Simulation summary

We ran r²SCAN on a BaZn₂Sn₂(100) slab in #129 (BaZn₂Sn₂ termination above BaZn₂Sn₂) and found that its direction-averaged surface stress (tensile positive) is 1.0 N/m.

When a BaPt₃(0001) slab in #166 (a half-occupied layer of Ba termination above Pt) is calculated with r²SCAN, the direction-averaged surface stress (tensile positive) is 0.7 N/m.

When the (110) surface of NbH in Cccm (ending in half a plane of NbH2 over Nb) is calculated with r²SCAN, the direction-averaged surface stress (tensile positive) is 2.1 N/m.

We ran r2SCAN+rVV10 on a Ca₅Al₂Bi₆(100) slab in #55 (Bi termination above Ca (out of CaBi₂), Al, Ca, Bi, Ca, Bi, 2 Bi (out of CaBi₂) and Ca) and found that its direction-averaged surface stress (tensile positive) is 0.4 N/m.

We ran r²SCAN on a Heusler Au₂HfIn(110) slab (Au₂HfIn termination above Au₂HfIn) and found that its direction-averaged surface stress (tensile positive) is 3.1 N/m.

We ran r2SCAN+rVV10 on the (101) surface of Ca2Cu in Pnma (ending in Ca over Ca and Ca) and found that its direction-averaged surface stress (tensile positive) is 0.3 N/m.

We ran r²SCAN on a Ca₃Zn₉Al₂(001) slab in #71 (Ca termination above 2 Zn) and found that its direction-averaged surface stress (tensile positive) is 1.0 N/m.

We ran r²SCAN on a L12 VRh₃(110) slab (a half-occupied layer of Rh termination above VRh) and found that its direction-averaged surface stress (tensile positive) is 1.1 N/m.

When a SbS₂(310) slab in #12 (S termination above Sb) is calculated with r2SCAN+rVV10, the direction-averaged surface stress (tensile positive) is -0.5 N/m.

When the (111) surface of FeNi2Rh in P4/mmm (ending in FeNi2Rh over FeNi2Rh) is calculated with r²SCAN, the direction-averaged surface stress (tensile positive) is 1.9 N/m.

We ran r2SCAN+rVV10 on a CsScCl₃(10-10) slab in #194 (CsCl termination above 2 Cl) and found that its direction-averaged surface stress (tensile positive) is 0.0 N/m.

When a beta-PbTeO₃(100) slab (O termination above O and Pb₂Te₂) is calculated with r²SCAN, the direction-averaged surface stress (tensile positive) is 0.4 N/m.

When the (011) surface of Cu2V6O15 in P-1 (ending in 2 O over 2 Cu) is calculated with r²SCAN, the direction-averaged surface stress (tensile positive) is 0.2 N/m.

We ran r²SCAN on a Sc₃Te(010) slab in #63 (Te termination above 2 Sc) and found that its direction-averaged surface stress (tensile positive) is 1.1 N/m.

When a Sr₃Se₂S(10-12) slab in #164 (Sr₃Se₂S termination above Sr₃Se₂S) is calculated with r2SCAN+rVV10, the direction-averaged surface stress (tensile positive) is 0.8 N/m.

We ran r2SCAN+rVV10 on the (100) surface of PrSbTe in P4/nmm (ending in half a plane of PrSbTe over PrSbTe) and found that its direction-averaged surface stress (tensile positive) is 0.8 N/m.